{"compound": "LaAg4Al2", "space_group": "I4/mmm", "method": "DFT (r2SCAN)", "resistivity from phonons at 300 K (in the basal plane) [μΩ cm]": 25.24, "resistivity from phonons at 300 K (along c) [μΩ cm]": 19.84, "electron-phonon coupling constant λ": 0.421, "electrons' mean free path at 300 K [nm]": 7.312}
{"compound": "Ta2W4Ru", "space_group": "R-3m", "method": "DFT (r2SCAN)", "resistivity from phonons at 300 K (in the basal plane) [μΩ cm]": 18.87, "resistivity from phonons at 300 K (along c) [μΩ cm]": 12.20, "electron-phonon coupling constant λ": 0.377, "electrons' mean free path at 300 K [nm]": 8.513}
{"compound": "AuGeP2", "space_group": "I-42d", "method": "DFT (r2SCAN)", "resistivity from phonons at 300 K (in the basal plane) [μΩ cm]": 51.51, "resistivity from phonons at 300 K (along c) [μΩ cm]": 46.93, "electron-phonon coupling constant λ": 0.639, "electrons' mean free path at 300 K [nm]": 4.233}
{"compound": "Sr2Ir2InSi", "space_group": "P4mm", "method": "DFT (r2SCAN)", "resistivity from phonons at 300 K (in the basal plane) [μΩ cm]": 42.82, "resistivity from phonons at 300 K (along c) [μΩ cm]": 36.84, "electron-phonon coupling constant λ": 0.301, "electrons' mean free path at 300 K [nm]": 6.186}